DFT-HSE06 run on alpha-Al2O3 (space group R-3c), C on O's site, net spin 1 μB at charge -1 and 0 μB at charge -2, in a metastable form at charge -1 (remark: such values missed their lab check) finished: emission width at 0 K (electron capture at charge -1) = 0.76 eV, emission width at 0 K (hole capture at charge -2) = 0.74 eV
HSE06 ΔSCF on r²SCAN+rVV10 geometries run on clean (110)-oriented InP surface, Si atom (in Cl5Si2; bonded to 2 Cl and Si, and to P of the surface) of reacted Si2Cl6 (split into Cl5Si2 (on P) and Cl (on In)), 0.68 nm⁻² coverage (remark: not checked against measurements; other products may be lower) finished: core-level Si 2p3/2 binding-energy shift (relative to Si bonded to 3 Cl and Si in gaseous Si2Cl6) = -2.13 eV
rev-vdW-DF2 run on Cp adsorbed on Co/Si-terminated CoSi(100) precovered with 15.4 Si per nm², supercell area of 1.17 nm² (remark: this method missed its lab check on clean surfaces) finished: formation energy (against CH4(g) and H2(g)) = 4.49 eV, change in adsorption energy from the clean surface (positive if weaker) = -0.30 eV
rev-vdW-DF2 run on pristine (110) surface of rutile SnO2, ordered monolayer of the carboxylic acid C7HF5O2 (R-COOH → RCOO* + H*, R = pentafluorophenyl, H* on a surface anion), areal density 3.11 nm⁻², 2-molecule supercell (remark: this kind of calculation missed its lab check; sensitive to the slab's thickness; such changes were mostly too negative) finished: change in work function on coating (the step in the vacuum level, with no band bending) = -0.64 eV
PBEsol on r²SCAN geometries run on a-SiOC with 9% C and no H, with a single Ni interstitial, charge q = +2, EF − E_VBM = Eg/2, mean of the per-cell minimum-energy sites (remark: not checked against measurements; the glass is a bond-switching model) finished: solution energy (against bulk Ni) = 4.87 eV, solution energy (against a free Ni atom) = -0.59 eV
rev-vdW-DF2 run on the reaction Rh(CH2CHCHCH2)(Cp)* → Rh(cyclo[CCHCHCHCH])(CH2CHCHCH2)* + H* on Rh(111) precovered with 7.6 CO per nm², 1.57 nm² cell (remark: this method missed its lab check on clean surfaces' barriers; an adsorbate's ring lies on the surface, and has nearly left its metal; the barrier may be too low, as DFT didn't follow the whole path) finished: activation barrier from the adsorbed reactant = 0.76 eV
LC-ωPBE-D3(BJ)/SMD//B3LYP-D4 run on HF2⁻-mediated Hf–O bond cleavage in Hf(OH)3–OY(OH)2(H2O) in water, a cluster model of doped or mixed HfO2, with 3 extra explicit water molecules and 1 M etchant, route where the new group first attaches to the metal (remark: this method missed its lab check; the change with temperature is unreliable; the metal has fewer neighbors than in many solids, so may react far more easily than its film; the metal may hold too few waters; ωB97M-V's barriers on metals are below measured ones; forms with a further bridge, which can be much lower, were left out) finished: log10 of the Eyring rate per bond in s⁻¹ (80 °C, 1 mol/L of etchant) = 1.9
HSE06 on r²SCAN geometries run on amorphous gallium-zinc oxide (5:1 Ga:Zn), H atom (of a hydroxyl; nearest O at 0.973 and 2.38 Å; its O has Ga at 1.89 Å (which has 4 O), Ga at 1.89 Å (3 O)) at an O vacancy holding two H (charge +2; as one H on metal and a hydroxyl; the missing O was bonded to 3 Ga; nearest metals Ga at 1.8 Å, Ga at 2.0 Å, Ga at 2.2 Å, Ga at 3.1 Å and Zn at 3.6 Å) (remark: such values missed their lab check, which had only other elements; a learned potential made the glass) finished: quadrupole coupling C_Q of ²H = 0.275 MHz, field-gradient asymmetry η = 0.10
HSE06 on r²SCAN geometries run on amorphous phase of In-Ga-Zn-O with 1:4:1 cation stoichiometry, Ga atom (bonded to 4 O; 2.90 Å from the defect) at an O vacancy holding one H (charge -1; as H on metal; the missing O was bonded to 1 In, 1 Ga and 1 Zn; nearest metals Ga at 1.7 Å, In at 2.0 Å, Zn at 2.2 Å, Ga at 3.2 Å and Ga at 3.7 Å) (remark: such values missed their lab check; a learned potential made the glass; metals trap two of the electrons, and in HSE06 such forms are almost never as stable as charge +1) finished: quadrupole coupling C_Q of ⁷¹Ga = 17.6 MHz
PW6B95-D3(BJ)//ωB97X-D3(BJ) (ωB97X-V for some structures) run on gas-phase protolysis MoHCp(CO)3 + CH3OH → MoH(CH3O)(CO)3 + CpH (remark: the same calculation in ωB97M-V missed its lab check on activation energies; the saddle lies below the separated products) finished: activation enthalpy at 298 K (from separated reactants, singlet path) = 152.4 kJ/mol
DFT-r2SCAN run on near-interface oxygen vacancy in a-HfO2/a-Al2O3, distance from interface 1 into the amorphous Al2O3: 5.0 Å (remark: one site in one model; the defect moves or rebonds away from this site; an unsure charge correction; a lower structure may be missing; the same calculation in HSE06 missed its lab check) finished: transition level above valence band of amorphous HfO2 (+2/0) = 3.16 eV
DFT (LDA) run on SrZrO3 (perovskite, 8 f.u. cell, 2 Sn in place of Zr), one quasi-random atomic arrangement, lattice vectors frozen at their stress-free values, symmetry P21/m, pseudo-cubic axes a, b, c from shortest to longest, one domain at 0 K (remark: not checked against measurements) finished: permittivity between fields of ±1 MV/cm (along a) = 29.5, polarization induced by 1 MV/cm (along a) = 2.52 μC/cm², energy density stored at 1 MV/cm (along a) = 1.26 J/cm³
rev-vdW-DF2 run on Co_4 on clean rutile TiO2(110), most stable cluster geometry obtained, surface reaction not included (remark: the same calculation in r2SCAN+rVV10 missed its lab check; an atom lies within the surface; includes the cost of raising sunken adatoms to the surface; another search's cluster is lower in this method; depends on the slab's thickness) finished: binding energy per atom against isolated adatoms (positive if bound) = 0.08 eV
r²SCAN ΔSCF run on amorphous In-Zn oxide (In:Zn = 1:5), O atom (neighbours Zn at 1.96 Å (which has 4 O), Zn at 2.01 Å (4 O), Zn at 2.04 Å (4 O), In at 2.17 Å (3 O); 2.91 Å from the defect) at an O vacancy (charge 0; the missing O was bonded to 2 In and 2 Zn; nearest metals In at 1.7 Å, Zn at 1.9 Å, Zn at 2.1 Å, In at 2.9 Å and Zn at 3.2 Å) (remark: not checked against measurements; a learned potential made the glass; it may ionize in a larger cell) finished: core-level O 1s binding-energy shift (relative to its element's mean in the defect-free film) = -0.39 eV
DD-PBE0 on HSE06 geometries run on Si2N2O (space group Cmc21), F on O's site next to P on Si's site, charge +1, spin 1/2, about C1 symmetry finished: net spin on all the F atoms = 0.00 electrons, net spin on all the N atoms = 0.38 electrons, net spin on all the O atoms = 0.06 electrons, net spin on all the P atoms = 0.54 electrons, net spin on all the Si atoms = 0.02 electrons
r²SCAN on HSE06 geometries run on monoclinic ZrO2 (space group P21/c), Al on Zr's site next to Y on Zr's site, charge -1, spin 1/2, about C1 symmetry, nucleus: O with 3 Zr at 2.11 to 2.17 Å and 1 O at 2.18 Å, 2.18 Å from the atom with the most spin (remark: this charge is never the stable one) finished: quadrupole coupling eQVzz/h of ¹⁷O = -5.61 MHz, net spin on the atom (in its Voronoi cell) = 0.409 electrons
transition-state theory on RPBE//r²SCAN+rVV10 run on chlorinated monoclinic HfO2(-111), with 9.2 Cl per nm², ligand transfer Cl* + Zn(CH3)2 → CH3* + ZnCl(CH3), which hands CH3 to a top Hf atom (originally bonded to 4 O and 3 Cl), 1.31 nm² cell (remark: r2SCAN+rVV10 missed its lab check on barriers; includes the strain of a crowded layer) finished: log10 of the rate of crossing the barrier in s⁻¹ (from the gas at 1 Torr, per free site, 150 °C) = -20.3, log10 of the rate of crossing the barrier in s⁻¹ (from the gas at 1 Torr, per free site, 250 °C) = -16.3, log10 of the rate of crossing the barrier in s⁻¹ (from the gas at 1 Torr, per free site, 350 °C) = -13.5
harmonic transition-state theory on RPBE//rev-vdW-DF2 run on reaction Ir(C2H4)2(Cp)* → Ir(cyclo[CCHCHCHCH])(C2H4)2* + H* on Ir(111) precovered with 1.9 (Cp) per nm², supercell area of 1.61 nm² (remark: the layer has a lower arrangement that the search missed; the barrier may be too high, as the path starts above the reactants' lowest state; any barrier to entering the layer is left out; may be too fast, as any rise to the separated fragments isn't counted) finished: log10 of the reaction probability per collision from the gas (300 °C, if the layer doesn't block it) = -14.5
CCSD(T)//ωB97X-D3(BJ) run on MoO2(C2H5)Cl + Zn(C2H5)2 → MoO2(C2H5)2 + Zn(C2H5)Cl (gas-phase ligand exchange) (remark: not checked against measurements) finished: reaction enthalpy at 298 K = -21.2 kJ/mol
r²SCAN-D4/SMD//B3LYP-D4 run on breaking of the germanium–silicon bond of GeH(SiH3)(OH)-SiH3, a cluster mimicking SiGe, by the F⁻ anion with the NH4⁺ cation in water, 3 more waters included explicitly, 1 mol dm⁻³ etchant with its components already associated, proceeds directly with no adduct (remark: this method missed its lab check; no saddle was found, so a constrained structure stands in for it) finished: Gibbs energy of the first transition state relative to the separated reactants (Ge-F forms and Ge-Si breaks, 25 °C) = 135.9 kJ/mol
DFT-r2SCAN run on In at the coincidence boundary between Mo (110) and 3C-SiC (111) terminated by Si, substituting on the most compressed Mo site, one solute atom per 0.84 nm², matched at 6:5 surface cells, rotated by 19.5°, SiC strained by 2.3% and 0.2% (remark: not checked against measurements; an idealized interface, with no sites tried inside the SiC) finished: segregation energy from a substitutional site in bulk Mo (negative if bound) = 0.01 eV
DFT-r2SCAN run on amorphous phase of In-Ga-Zn-O with 4:2:3 cation stoichiometry, O atom (bonded to 1 Ga and 3 Zn; 3.30 Å from the defect) at an O vacancy holding one H (charge -1; as H on metal; the missing O was bonded to 1 In, 1 Ga and 2 Zn; nearest metals Ga at 1.7 Å, Zn at 1.9 Å, Zn at 1.9 Å, In at 2.6 Å and Ga at 3.2 Å) (remark: such values missed their lab check; a learned potential made the glass; metals trap two of the electrons, and in HSE06 such forms are almost never as stable as charge +1) finished: quadrupole coupling C_Q of ¹⁷O = 2.51 MHz, field-gradient asymmetry η = 0.64
r²SCAN+rVV10 run on Si(111) with a monolayer of H (one on each outermost Si atom), etch step (*Si)Ge(OH)3 + H(g) → *Si• + GeH(OH)3(g) (H• breaking the last Ge-Si back bond, from the Ge side), cell area 1.15 nm² (remark: its k-points omit Γ, so the gap may be too wide) finished: highest occupied level of the slab (before the step, relative to vacuum) = -5.17 eV, lowest unoccupied level of the slab (before the step, relative to vacuum) = -3.74 eV, highest occupied level of the slab (after the step, with any gaseous product gone, relative to vacuum) = -5.06 eV, lowest unoccupied level of the slab (after the step, with any gaseous product gone, relative to vacuum) = -3.96 eV
DFT-r2SCAN run on polar orthorhombic (Pca21) HfO2 with Ba on 6.25% of the cation sites and W on 6.25% of the cation sites, fully relaxed (zero stress), one Hf28Ba2W2O64 SQS realization, single ferroelectric domain, Voigt axes 1 ∥ long lattice vector and 3 ∥ P counted from fluorite (remark: not checked against measurements) finished: piezoelectric constant d33,f of a clamped film (along c) = -6.16 pm/V